We ran DFT-r2SCAN on tungsten on the Ni sublattice at the Σ3 (112)[1$\bar{1}$0] symmetric tilt grain boundary in NiAl with the CsCl structure (1.24 solutes per nm² of boundary) (remark: not checked against measurements) and found that its energy of segregation from the same kind of site in bulk NiAl to the most stable site (negative if bound) is -0.47 eV.